Calculations on Mn$_{\mathrm{Hf}}$ in monoclinic HfO$_{2}$ (P2$_{1}$/c, no. 14) (charge +2, spin 5/2, about C1 symmetry, nucleus: O with 1 Mn at 1.88 Å and 3 Hf at 2.18 to 2.31 Å, 1.88 Å from the atom with the most spin) with DD-PBE0 on HSE06 geometries yield an a$_{iso}$(¹⁷O) of 1.64 MHz, an anisotropic ¹⁷O hyperfine coupling constant b (A∥ = a + 2b) of 2.54 MHz, an oxygen-17 quadrupole coupling constant (QCC) of -4.78 MHz and a N↑ − N↓ in the atom's Voronoi cell of -0.018 electrons. Calculations on Cu$_{\mathrm{i}}$–B$_{\mathrm{Si}}$ in alpha-quartz SiO$_{2}$ (charge -1, spin 1/2, about C2 symmetry, nucleus: O with 1 B at 1.51 Å, 1 Si at 1.61 Å and 1 Cu at 2.07 Å, 2.07 Å from the atom with the most spin, mean of 2 alike) with r2SCAN on HSE06 geometries (remark: this charge is never the stable one; in a test radical the isotropic part was over 25% off the all-electron value) yield an a$_{iso}$(¹⁷O) of -13.9 MHz and an anisotropic ¹⁷O hyperfine coupling constant b (A∥ = a + 2b) of -2.45 MHz.